First-principles data

When Si substituting for C close to the interface between SiO2 and 4H-SiC(1-100) (5.6 Å inside the 4H-SiC as measured from interface 2, site with 4 bonds to Si) is calculated with HISS (remark: one site in one model; one charge is only metastable; the same calculation in HSE06 missed its lab check), the ε(+2/+1) − E_VBM, 4H-SiC is -0.14 eV.